Within HSE06, Fe$_2$Mn [#63] (remark: without LO-TO splitting) is found to have a top optical phonon of 314 cm-1.